Calculated properties

PBEsol predicts that a neutral V(P) center in monoclinic BaPd8P2 (C2/m, No. 12) (33 atoms/cell) has a density of states within about 0.4 eV of the Fermi level of 0.527 states/eV per atom. HSE06 gives a (11-20)-oriented rhombohedral TaVMoC2 surface (R3m, No. 160) (9.1-Å-thick slab) a work function of 3.74 eV. PET-OMat-S (machine-learned potential) gives monoclinic Tl2ZrCl4Br2 (C2/m, No. 12) a lowest optical phonon at the zone centre (negative if imaginary) of 10.02 cm⁻¹. r2SCAN+D3(BJ) predicts that a two-dimensional (2D) nanosheet of tetragonal Sr2FeO3Br (P4/nmm, No. 129) (1-layer slab) has a magnetic moment of 0.70 μB per atom. HSE06 gives tetragonal Sc5SiS4 (I4/m, No. 87) a calculated band gap of 0.00 eV. PBEsol+DMFT predicts that monoclinic Fe5Ga (C2/m, No. 12) has a largest lasting moment of a d shell in the paramagnet of 1.969 μB and a largest instantaneous moment of a d shell of 2.429 μB. HSE06 gives As substituting for N (site 3 of 5) in InGa5N5Sb (P3m1) (1 in 15) a substitution energy of 1.01 eV. MACE-MPA-0 (machine-learned potential) gives SrCoNi2 (R-3m) a shear modulus (Hill average) of 35.51 GPa, a Young's modulus (Hill average) of 91.43 GPa, an elastic constant C11 of 182.2 GPa, an elastic constant C12 of 60.86 GPa, an elastic constant C13 of 15.71 GPa and an elastic constant C33 of 122.0 GPa. PET-MAD-S 1.6 (machine-learned potential) predicts that a neutral V(Zr) center in tetragonal Zr2RuGa8 (P4/mmm, No. 123) (44-atom cell, μi = μi(pure element)) has a formation energy of 2.16 eV. MACE-MPA-0+D3(BJ) (machine-learned potential) gives monoclinic Hf4S7Se (Cm, No. 8) a bulk modulus of 43 GPa. LDA gives the (001) surface of TaPt2 (I4/mmm) (12.6 Å film) a surface energy of 2.73 J/m². HSE06+D3 predicts that a sheet of Sb2STe2 (Pm) (2 layers) has an electron effective mass of 0.15 electron masses. LDA predicts that In5BAs6 (Pm) has a formation energy of -0.04 eV per atom. MS1 gives a Pb(Sn) center in tetragonal BaIn2Ir4Sn4 (I-42m, No. 121) (on 1 of 12 sublattice sites) a calculated gap between filled and empty levels of 0.131 eV. r2SCAN predicts that a Se(As) center (site 1 of 2) in tetragonal In8N3As5 (I-4m2, No. 119) (on 1 of 10 sublattice sites) has a substitution energy of -0.95 eV. PET-OMat-S (machine-learned potential) predicts that a (11-20)-oriented trigonal RbMnVBr6 surface (P312, No. 149) (10.0-Å-thick slab) has a surface energy of 0.09 J/m².